Simulation summary

When triclinic ordered Hg0.25Mg0.25Zn0.5S0.5Se0.5 in #1 is calculated with PBE, the electron effective mass is 0.12 m_e.
We ran r²SCAN+D3(BJ) on a sheet of WSSe in P-3m1 (4 layers) and found that its electron effective mass is 0.56 m_e.
We ran PBEsol on monoclinic ordered In0.25Ga0.25Al0.5Sb in #8 and found that its electron effective mass is 0.04 m_e.
We ran PBE on orthorhombic Cl3 Cs2 I3 Sn1 in #42 and found that its electron effective mass is 0.42 m_e.
When Mg3Cd2Be2ZnS8 in P2 is calculated with PBE, the electron effective mass is 0.24 m_e.
We ran LDA on orthorhombic ordered Sn0.5Si0.25Ge0.25O2 in #71 and found that its electron effective mass is 0.25 m_e.
We ran SCAN on a sheet of SnGeSe2 in P21/m (2 layers) and found that its electron effective mass is 0.18 m_e.
We ran LAK on a 2D sheet of monoclinic S4 Se2 W3 in #8 (1L) and found that its electron effective mass is 0.35 m_e.
When a 2D sheet of monoclinic ordered Mg0.5Hg0.5I2 in #11 (2L) is calculated with PBE+D3(BJ), the electron effective mass is 0.37 m_e.
When a sheet of B2O3 in R-3c (3 layers) is calculated with rev-vdW-DF2, the electron effective mass is 0.58 m_e.
We ran PBEsol+U on tetragonal Hf4 O16 Si2 Sn1 Ti1 in #115 and found that its electron effective mass is 0.70 m_e.
When monoclinic Cd9 Hg2 S12 Zn1 in #8 is calculated with r²SCAN+D4, the electron effective mass is 0.14 m_e.
We ran optB88-vdW on monoclinic ordered Sc0.6Al0.4N in #12 and found that its electron effective mass is 0.33 m_e.
We ran PBE on monoclinic Hf1 O9 Pb3 Ti1 Zr1 in #8 (remark: doubtful) and found that its electron effective mass is 1.29 m_e.
We ran PBEsol on ScBN2 in Pmc21 and found that its electron effective mass is 0.91 m_e.
When trigonal ordered CuIn0.5Ga0.5O2 in #164 is calculated with PBE, the electron effective mass is 0.46 m_e.
We ran r2SCAN on monoclinic ordered Al0.6Ga0.4As0.2Sb0.8 in #8 and found that its electron effective mass is 0.18 m_e.
When monoclinic ordered Sc3Ta0.5Nb0.5O7 in #5 is calculated with PBE, the electron effective mass is 1.57 m_e.
When monoclinic ordered AlP0.25As0.75 in #6 is calculated with RPBE (remark: doubtful), the electron effective mass is 0.31 m_e.
We ran mBJ on monoclinic ordered CdAl1.5Ga0.5S4 in #5 and found that its electron effective mass is 0.32 m_e.
We ran PBEsol on In4P3As in Cm and found that its electron effective mass is 0.03 m_e.
When tetragonal Al1 Cd1 In1 Te4 in #82 is calculated with PBE, the electron effective mass is 0.13 m_e.
When rhombohedral ordered In0.5AlGa0.5O3 in #146 is calculated with PBEsol, the electron effective mass is 0.29 m_e.
When a 2D sheet of monoclinic ordered In0.75Ga0.25Se in #6 (1L) is calculated with PBE+D3(BJ), the electron effective mass is 0.18 m_e.